DFT results

Q: What does r2SCAN give for an added argon atom in amorphous Ta₃₆Si₁₄N₅₀ (in one cell, at the highest saddle of the easiest endless path, with nearby atoms N 2.44, N 2.45, Ta 2.48, Ta 2.55, Si 2.59, N 2.63, Si 2.67, N 2.74, N 2.76, Ta 2.95, Ta 3.01 Å away) (remark: a learned potential made the glass; no mode is imaginary here, as the unstable one also moves the host)?
A: The ν_min of the three Ar modes (host fixed) is 183 cm^-1, the second-highest of the three vibrational frequencies of Ar in the frozen host is 273 cm^-1 and the ν_max of the three Ar modes (host fixed) is 341 cm^-1.